First-principles data

HfTcRhSn (space group F-43m)
functional: r²SCAN
Drude plasma energy ħΩ_p: 0.64 eV
RMS Fermi velocity: 2.99 ×10⁵ m/s
ρ0λ product: 448 ×10⁻¹⁶ Ω m²

tetragonal Y2Rh5InGe2 (space group P4/mbm)
functional: r²SCAN
Drude plasma energy ħΩ_p: 3.16 eV
RMS Fermi velocity: 5.19 ×10⁵ m/s
ρ0λ product: 26.5 ×10⁻¹⁶ Ω m²
lowest plasma frequency ωp: 1.57 eV
largest principal value of ωp: 5.00 eV
ρλ product along the best axis: 10.9 ×10⁻¹⁶ Ω m²

ScInSn (space group P21/c)
functional: r²SCAN
Drude plasma energy ħΩ_p: 3.20 eV
RMS Fermi velocity: 5.11 ×10⁵ m/s
ρ0λ product: 26.6 ×10⁻¹⁶ Ω m²
lowest plasma frequency ωp: 2.94 eV
largest principal value of ωp: 3.53 eV
ρλ product along the best axis: 21.9 ×10⁻¹⁶ Ω m²

tetragonal NdCoAsO (space group P4/nmm)
functional: r²SCAN
Drude plasma energy ħΩ_p: 3.38 eV
RMS Fermi velocity: 5.60 ×10⁵ m/s
ρ0λ product: 24.2 ×10⁻¹⁶ Ω m²
lowest plasma frequency ωp: 0.51 eV
largest principal value of ωp: 4.12 eV
ρλ product along the best axis: 16.3 ×10⁻¹⁶ Ω m²